Computed values

| Crystal | Symmetry | System | Theory | Remark | Result |
|---|---|---|---|---|---|
| L12-ordered PtFe3 | - | +4.5% uniaxial strain along [110], other dimensions held | v2-sregTM | doubtful: the cells may differ in a second way, such as a distortion that only some of them made, so their differences needn't come from the stated change | D(E) averaged from about 0.2 eV below to about 0.2 eV above EF 0.953 states/eV per atom |
| RhIn2 | Fm-3m | - | HSE | - | D(E) averaged from about 0.2 eV below to about 0.2 eV above EF 0.424 states/eV per atom; mean Fermi speed 10.55 10⁵ m/s; Voigt–Reuss–Hill shear modulus 31.93 GPa; E_VRH 86.99 GPa; elastic constant C11 148.7 GPa; elastic constant C12 83.72 GPa |
| Ta2TiMoSi4 | Pmm2 | -0.5% uniaxial strain along [010] | GGA-PBEsol | - | D(E) averaged from about 0.2 eV below to about 0.2 eV above EF 0.422 states/eV per atom; E(ε) − E(0) 0.209 meV atom⁻¹; uniaxial stress σ (positive in tension) -0.952 GPa |
| BiLuO2 | R-3m, No. 166 | - | LDA (VWN) | - | D(E) averaged from about 0.2 eV below to about 0.2 eV above EF 0.132 states/eV per atom |